Computed values

cubic Rb₄SeS₄ (P-43m) by PBE -> formation enthalpy -0.67 eV atom⁻¹
rhombohedral Co₂TiSnO₆ (R3) by LDA (remark: doubtful: it includes the strain energy of another functional's geometry) -> formation enthalpy -1.89 eV atom⁻¹
Ni3Zn3Ge2 (Pmm2) by SevenNet-l3i5 (machine-learned potential) -> formation enthalpy -0.14 eV atom⁻¹
rhombohedral YSc₃O₆ (R3) by MACE-MPA-0+D3(BJ) (machine-learned potential) -> formation enthalpy -3.74 eV atom⁻¹
monoclinic SnGeSiN₄ (Cc) by PET-OMAD-S (machine-learned potential) -> formation enthalpy -0.28 eV atom⁻¹
monoclinic Al₃Sc₄N₇ (C2/m) by PET-OMAD-S (machine-learned potential) -> formation enthalpy -1.71 eV atom⁻¹
cubic BaSnO₃ (Pm-3m) by PBEsol -> formation enthalpy -2.34 eV atom⁻¹
monoclinic HfVS₄ (P2/m) by PBE+D3(BJ) -> formation enthalpy -1.27 eV atom⁻¹
triclinic SbAsP₂ (P1), isolated sheet, layer number N = 1 by r²SCAN+D3(BJ) (remark: doubtful: it includes the strain energy of another functional's geometry) -> formation enthalpy 0.24 eV atom⁻¹
rhombohedral In₅N₂P₃ (R3m) by r2SCAN -> formation enthalpy -0.08 eV atom⁻¹
triclinic SbI₃Cl₂F₆ (P-1) by SevenNet-0+D3(BJ) (machine-learned potential) -> formation enthalpy -1.38 eV atom⁻¹
trigonal K₂Sn₂CTe (P3m1) by LDA (remark: doubtful: it includes the strain energy of another functional's geometry) -> formation enthalpy 0.21 eV atom⁻¹
tetragonal Fe₄MnCo₂Pt (P4/mmm) by optB88-vdW (remark: doubtful: it includes the strain energy of another functional's geometry) -> formation enthalpy 0.02 eV atom⁻¹
monoclinic WMoIrCo₂Cu₃ (Pm) by LDA (remark: doubtful: it includes the strain energy of another functional's geometry) -> formation enthalpy 0.12 eV atom⁻¹
orthorhombic MgCdZn₄S₄Se₂ (C222) by PET-OMat-S (machine-learned potential) -> formation enthalpy -0.84 eV atom⁻¹
hexagonal TiWCo₄ (P-6m2) by vdW-DF-C09 (remark: doubtful: it includes the strain energy of another functional's geometry) -> formation enthalpy -0.18 eV atom⁻¹